{"formula": "Ti4CrC5", "sg": "R-3m", "case": "(10-11) facet, top layer a half-occupied layer of Ti, then a half-occupied layer of C, Ti, C, a half-occupied layer of Ti and C", "xc": "DFT (r2SCAN)", "atom-projected moment m of the Cr atoms closest to the surface [μB]": 1.04}
{"formula": "NiSb2F8", "sg": "C2/c", "case": "(1 1 0) facet, top layer 2 F, then Sb", "xc": "r2SCAN+U", "atom-projected moment m of the Ni atoms closest to the surface [μB]": 1.74}
{"formula": "Ag2RuF8", "sg": "C2/m", "case": "(1 0 0) facet, top layer F, then Ag", "xc": "DFT (r2SCAN)", "atom-projected moment m of the Ru atoms closest to the surface [μB]": 1.55}
{"formula": "Heusler Co2ZrSn", "sg": "Fm-3m", "case": "(100) surface, ending in half a plane of Co over ZrSn", "xc": "DFT (r2SCAN)", "atom-projected moment m of the Co atoms closest to the surface [μB]": 1.21}
{"formula": "RhRuS4", "sg": "P2_1/c", "case": "(0 1 0) facet, top layer 2 S, then RhRu", "xc": "DFT (r2SCAN)", "atom-projected moment m of the Rh atoms closest to the surface [μB]": 0.30}
{"formula": "Eu2AuGe3", "sg": "Fmmm", "case": "(0 1 0) facet, top layer a half-occupied layer of Eu, then AuGe3", "xc": "DFT (r2SCAN)", "atom-projected moment m of the Eu atoms closest to the surface [μB]": 6.90}
{"formula": "CuMoO4-III", "case": "(1 1 1) facet, top layer 2 O, then O", "xc": "DFT (r2SCAN)", "atom-projected moment m of the Cu atoms closest to the surface [μB]": 0.65}
{"formula": "GdZnTl", "sg": "P6_3/mmc", "case": "(10-10) facet, top layer ZnTl, then 2 Gd", "xc": "DFT (r2SCAN)", "atom-projected moment m of the Gd atoms closest to the surface [μB]": 7.34}